DFT results

When SiB4Se4 in I-4 is calculated with HSEsol, the volume per atom is 15 Å³/atom.